Computed values

| crystal | space group | functional | bulk modulus K [GPa] |
|---|---|---|---|
| Zr5N2 | C2/c | r²SCAN | 153 |
| Sc2Rh5SiB2 | P4/mbm | r²SCAN | 226 |